{"formula": "ScCu4In", "sg": "F-43m", "case": "+1.6% uniaxial strain along [001]", "xc": "DFT-HSE06", "V/N [Å3/atom]": 14.9}
{"formula": "half-Heusler TiRhBi", "xc": "DFT-PBEsol", "static dielectric constant": 30.7}
{"formula": "In6Al2P5As3", "sg": "Cm", "xc": "PET-OMat-S (machine-learned potential)", "bulk elastic modulus [GPa]": 59}
{"formula": "CaMg2P2", "sg": "P-3m1, trigonal", "xc": "DFT-PBEsol", "static dielectric constant": 14.9}
{"formula": "Sn2PbGe3Te6", "sg": "P1, triclinic", "xc": "DFT-PBEsol", "mean interatomic distance between lead and its 6 nearest neighbouring atoms [angstrom]": 3.183}
{"formula": "Tl2MgF4", "sg": "I4/mmm, tetragonal", "xc": "DFT-HSE06", "formation enthalpy [eV atom⁻¹]": -2.61}
{"formula": "ZnGa2S2Te2", "sg": "P1, triclinic", "xc": "r2SCAN+D3(BJ)-ATM", "conduction-band effective mass [m_e]": 0.19}
{"formula": "OsRuFe2P8", "sg": "C2/m, monoclinic", "xc": "DFT-HSE06", "mean interatomic distance between ruthenium and its 6 nearest neighbouring atoms [angstrom]": 2.342, "mean interatomic distance between osmium and its 6 nearest neighbouring atoms [angstrom]": 2.346}
{"formula": "La2Sc3In2N7", "sg": "R3m, rhombohedral", "xc": "MACE-MPA-0 (machine-learned potential)", "lowest zone-center optical phonon frequency (negative if imaginary) [1/cm]": 49.30}
{"formula": "KLi2SbSe4", "sg": "I-42m, tetragonal", "xc": "r2SCAN+D3(BJ)", "static dielectric constant": 8.0}
{"formula": "In4GaN2Sb3", "sg": "R3m", "xc": "DFT-r2SCAN", "formation enthalpy [eV atom⁻¹]": 0.16}
{"formula": "In3NAs2", "sg": "P3m1, trigonal", "xc": "DFT-r2SCAN", "remark": "without LO-TO splitting", "top zone-centre optical mode [1/cm]": 495}
{"formula": "MgZrGa2", "sg": "P4/mmm", "xc": "DFT-r2SCAN", "bulk elastic modulus [GPa]": 93}
{"formula": "HfZrMoIr", "sg": "P4mm, tetragonal", "xc": "MS-B86bl", "formation enthalpy [eV atom⁻¹]": -0.51}
{"formula": "Sc2S2Te", "sg": "Immm, orthorhombic", "xc": "DFT-PBEsol", "calculated band gap [eV]": 0.49}
{"formula": "PbCaO2", "sg": "Pnma, orthorhombic", "case": "8 GPa", "xc": "r2SCAN+SOC", "V/N [Å3/atom]": 15.5}